{"compound": "HfO2:(Mg,W) in the polar Pca2₁ phase, on 3.12% and 3.12% of cation sites respectively", "system": "relaxed lattice parameters and positions (zero stress), one Hf30MgWO64 SQS, no configurational averaging", "method": "r2SCAN+rVV10", "remark": "not checked against measurements", "theoretical band gap (counting any defect levels) [eV]": 2.7}
{"compound": "orthorhombic Pca2₁ Hf0.5Zr0.5O2", "system": "ε = +1% (biaxial), (011) film, Hf16Zr16O64 SQS supercell, uniform P reversal, oxygen moving across the cation planes via a Pbcm structure", "method": "HSE06 on r2SCAN+rVV10 geometries", "theoretical band gap (at the transition state) [eV]": 5.7}
{"compound": "6-layer WSe2 multilayer with the stacking sequence AbA CaC AbA CaC AbA BcB", "system": "stacking notation starts at the bottom, capitals mark anions", "method": "rev-vdW-DF2 with spin-orbit coupling", "remark": "not checked against measurements", "theoretical band gap [eV]": 0.9}
{"compound": "(Ca, Sn)-codoped GaN in the rocksalt structure (8.33% and 8.33% of cation sites, respectively)", "system": "relaxed lattice parameters and positions (zero stress), one Ga40Ca4Sn4N48 SQS, no configurational averaging", "method": "HSE06 on r2SCAN+rVV10 geometries", "remark": "this method missed its lab check", "theoretical band gap (counting any defect levels) [eV]": 2.5}
{"compound": "polar orthorhombic (Pca21) Hf0.75Zr0.25O2 with La on 6.25% of the cation sites and compensating vacancies on 1.56% of the O sites", "system": "stress-free, one quasi-random Hf23Zr7La2O63 cell, uniform polarization reversal with the polar and spacer layers swapping roles", "method": "HSE06 on r2SCAN+rVV10 geometries", "theoretical band gap (at the transition state) [eV]": 5.4}
{"compound": "8-formula-unit perovskite CaTiO3 cell containing 2 Er in place of Ti and 1 vacant O site", "system": "stress-free P1 structure, lowest-energy arrangement identified", "method": "HSE06 on r2SCAN+rVV10 geometries", "remark": "not checked against measurements; 4f levels left out", "theoretical band gap [eV]": 4.8}
{"compound": "polar orthorhombic (Pca21) HfO2 with Sc on 6.25% of the cation sites and W on 3.12% of the cation sites", "system": "stress-free, one quasi-random Hf29Sc2WO64 cell, uniform polarization reversal through the tetragonal structure", "method": "HSE06 on r2SCAN+rVV10 geometries", "theoretical band gap (at the transition state) [eV]": 4.2}
{"compound": "(Mg, Zr)-codoped Al0.75Sc0.25N in the rocksalt structure (2.08% and 2.08% of cation sites, respectively)", "system": "relaxed lattice parameters and positions (zero stress), one Al34Sc12ZrMgN48 SQS, no configurational averaging", "method": "r2SCAN meta-GGA", "remark": "the same calculation in HSE06 missed its lab check", "theoretical band gap (counting any defect levels) [eV]": 2.0}